Formula, Symmetry, System, Theory, Remark, Result
α-cristobalite SiO2, P41212, +2.25% shear strain between [110] and [001], BKS (force field), -, total energy per atom referenced to zero strain 1.499 meV/atom; shear stress 1.623 GPa
tetragonal HgZnI₄, "P4̄m2, #115", -0.8% axial strain in the [100] direction, DFT (LDA), -, total energy per atom referenced to zero strain 0.238 meV/atom; uniaxial tensile stress (negative in compression) -0.272 GPa
orthorhombic AlBN₂, "Pmc2₁, #26", "uniaxial [100] strain of +3%, laterally clamped", DFT-r2SCAN, -, total energy per atom referenced to zero strain 10.19 meV/atom; uniaxial tensile stress (negative in compression) 13.85 GPa
SrTiO3, Amm2, "+2% biaxial strain in the (010) plane, other dimensions held", rigid-ion Morse (force field), doubtful, total energy per atom referenced to zero strain 11.70 meV/atom; average in-plane stress (tensile positive) 7.391 GPa
InP, -, +2% biaxial (001) strain at constant perpendicular cell length, GFN1-xTB (tight binding), -, total energy per atom referenced to zero strain 9.273 meV/atom; average in-plane stress (tensile positive) 2.655 GPa
orthorhombic NbZr₂HfO₈, "Pmm2, #25", "uniaxial [001] strain of +1.6%, laterally clamped", MACE-MPA-0 (machine-learned potential), -, total energy per atom referenced to zero strain 2.695 meV/atom; uniaxial tensile stress (negative in compression) 4.559 GPa
monoclinic W₂InCuO₈, "C2/c, #15", "[001], [010] shear strain component = +2.25%", PET-OMat-S (machine-learned potential), -, total energy per atom referenced to zero strain 1.260 meV/atom; shear stress 1.449 GPa
trigonal Zn₂MgCd₃O₆, "P31m, #157", -0.5% axial strain in the [112̄0] direction, MACE-MPA-0 (machine-learned potential), -, total energy per atom referenced to zero strain 0.092 meV/atom; uniaxial tensile stress (negative in compression) -0.407 GPa
rhombohedral GaScN₂, "R3̄m, #166", +0.5% equibiaxial strain in (101̄0), PET-OMat-S (machine-learned potential), -, total energy per atom referenced to zero strain 0.503 meV/atom; average in-plane stress (tensile positive) 1.510 GPa
rhombohedral SrCaNF, "R3m, #160", -0.5% equibiaxial strain in (0001), DFT-PBEsol, -, total energy per atom referenced to zero strain 0.522 meV/atom; average in-plane stress (tensile positive) -0.786 GPa
trigonal ZnHgMgTe₃, "P3m1, #156", -4.5% equibiaxial strain in (0001), MACE-MPA-0 (machine-learned potential), -, total energy per atom referenced to zero strain 35.02 meV/atom; average in-plane stress (tensile positive) -3.885 GPa
monoclinic NbAlO₄, "C2/m, #12", +1.5% equibiaxial strain in (100), PET-OMAD-S (machine-learned potential), -, total energy per atom referenced to zero strain 5.220 meV/atom; average in-plane stress (tensile positive) 4.615 GPa
RhCo7, C2/m, "+2% uniaxial strain along [001], other dimensions held", PET-OMat-S (machine-learned potential), -, total energy per atom referenced to zero strain 4.340 meV/atom; uniaxial tensile stress (negative in compression) 6.066 GPa
YAuO2, P63/mmc, +3% biaxial strain in the (0001) plane, MACE-MPA-0 (machine-learned potential), -, total energy per atom referenced to zero strain 18.03 meV/atom; average in-plane stress (tensile positive) 5.493 GPa
cubic spinel Ge₃N₄, -, "uniaxial [001] strain of +3%, laterally clamped", DFT-PBEsol, doubtful, total energy per atom referenced to zero strain 9.668 meV/atom
WS₂, -, "atomically thin sheet, strained -1% along both in-plane axes", DFT-PBE, -, total energy per atom referenced to zero strain 3.478 meV/atom; average in-plane stress (tensile positive) -1.837 N/m